Computed values

[rev-vdW-DF2//r2SCAN+rVV10] initially bare RuAl(110), after adsorbing 23.9 O per nm², reaction O(g) → O(surface), 1.00 nm² cell (remark: r2SCAN+rVV10 missed its lab check; a rebuilt layer, which a real surface needn't reach; r2SCAN+rVV10's magnetism here may be an artefact): integral reaction energy at this coverage, averaged from zero coverage = -6.87 eV
[RPBE//r2SCAN+rVV10] (100)-oriented β-ZrF4 surface, reaction Zr(OCH3)* + 3 F* → Zr vacancy + ZrF3(OCH3)(g) at a top Zr atom (originally bonded to 6 F), 1.54 nm² supercell (remark: not checked against measurements): energy cost of releasing the etch product from the surface into the gas phase = 0.92 eV
[B3LYP-D4/C-PCM] second transition state in the aqueous cleavage of the Zr-O bond of Zr(OH)3-OSi(OH)3 (a cluster model of a silicate of Zr) by HCl, 3 further explicit waters, etchant at 1 mol/L, its parts already together, a path on which the metal first binds the new group; at this point: H transfer: r(Zr–O_leaving) = 2.236 angstrom, absolute value of the imaginary frequency = 594 cm⁻¹
[r2SCAN on r2SCAN+rVV10 geometries] free-standing HfO2 slab (parent phase: polar orthorhombic Pca21, orientation: (010), cation layers: 2), top and bottom surfaces each losing 2 O per 26 Å² cell and gaining 2 F per O lost, polar direction c (remark: not checked against measurements): parent bulk phase energy with the monoclinic (P21/c) bulk set to zero = 61.7 meV per cation
[r2SCAN+rVV10] SiO2(101) (α-cristobalite, single SiOH: 4.9 nm⁻²), C atom (in C2H2; bonded to H and C, and to Si of the surface) of reacted C2H2 (turned into C2H3O (with OH from the slab, on Si)), θ = 0.61 nm⁻² (remark: other products may be lower): C–H bond length = 1.09 angstrom, carbon–carbon bond length = 1.34 angstrom, d(C–Si_surf) = 1.83 angstrom, perpendicular height above the outermost heavy atom of the adsorbate-free substrate = 0.1 angstrom
[r2SCAN+rVV10] bare Mo(110) following bromine adsorption, 14.3 × 10¹⁴ cm⁻² Br added, 0.84 nm² supercell (remark: a rebuilt layer, which a real surface needn't reach; from a provisional projection): mean ICOHP per Br–Mo bond, added Br with 1 Mo neighbours = -3.78 eV, ⟨ICOBI⟩(Br–Mo), added Br, CN_Mo = 1 = 0.81
[CCSD(T)//ωB97X-D3(BJ)] gaseous Mn(O2CH), name: (formato)manganese (remark: not checked against measurements): IP_vert = 7.57 eV, adiabatic ionization potential = 7.31 eV, VEA = 0.83 eV, adiabatic electron affinity EA_ad = 0.89 eV, anion VDE = 1.30 eV
[r2SCAN+rVV10] AlN (wurtzite), Gd content 8.33% of cation sites, zero external stress, single Al44Gd4N48 SQS cell, concerted ferroelectric switching via layered hexagonal geometry (remark: 4f levels left out): cell volume per cation at the saddle point = 20.76 Å3, c/a ratio at the transition state = 1.273, calculated VBM–CBM gap (at the transition state) = 3.09 eV